- BeAl2Te4 (I-4): HSE06 net magnetization 0.00 Bohr magnetons per atom
- rhombohedral Cr1 O3 Sc1 (R3c, No. 161): r²SCAN+U volume 10.6 A^3/atom
- tetragonal Ge2 Nb1 Zr2 (P4/mbm, No. 127): r²SCAN, for the best-conducting or the mean polarisation (remark: above a zero of ε1 at 0.74 eV that is too damped to count) lowest plasmon energy (best-conducting or mean polarization) 18.33 eV
- orthorhombic Al1 Hf3 N1 (Cmcm, No. 63), (130) surface: r²SCAN+rVV10 surface formation energy 2.19 J m-2
- tetragonal Al1 Cr1 O4 Zn1 (P4$_1$22, No. 91): r²SCAN+U bulk modulus 205 GPa
- orthorhombic As1 Fe1 Ta1 (Pnma, No. 62), (011) surface: r2SCAN surface formation energy 1.50 J m-2
- rhombohedral As1 Bi1 Se2 Te1 (R3m, No. 160): r²SCAN+rVV10 net magnetization 0.00 Bohr magnetons per atom
- monoclinic Li1 Lu2 Te3 (C2/m, No. 12): r²SCAN+rVV10 net magnetization 0.00 Bohr magnetons per atom